Computed values

InSc<sub>2</sub>N<sub>3</sub> in #123
functional: DFT-PBEsol
elastic tensor component C<sub>33</sub>: 336.2 GPa
elastic tensor component C<sub>44</sub>: 138.5 GPa
Poisson's ratio ν<sub>H</sub> in the Hill approximation: 0.228
longitudinal acoustic velocity (polycrystalline average): 8.017 km s⁻¹
isotropic aggregate V<sub>S</sub>: 4.758 km s⁻¹
θ<sub>D</sub>^el: 692.0 K